Crystal; Case; Functional; Remark; Isotropic ²⁹Si hyperfine coupling a [MHz]; Axial ²⁹Si hyperfine coupling b (A∥ = a + 2b) [MHz]
diamond cubic silicon; Sb_{Si}–C_{Si}, charge 0, spin 1/2, about C3v symmetry, nucleus: Si with 4 Si at 2.35 to 2.37 Å, 5.63 Å from the atom with the most spin, mean of 3 alike; DD-PBE0 on HSE06 geometries; the isotropic part lacks core polarization; -22.5; -0.80